Computed values

1. amorphous In-Zn oxide (In:Zn = 1:3), O atom (bonded to 4 Zn; 3.06 Å from the defect) at an O vacancy holding one H (charge +1; as H on metal; the missing O was bonded to 4 Zn; nearest metals Zn at 1.7 Å, Zn at 2.0 Å, Zn at 2.4 Å, Zn at 2.6 Å and Zn at 3.4 Å): r²SCAN (remark: such values missed their lab check; a learned potential made the glass; includes a lasting rearrangement of the glass) quadrupole coupling C_Q of ¹⁷O -2.15 MHz, field-gradient asymmetry η 0.73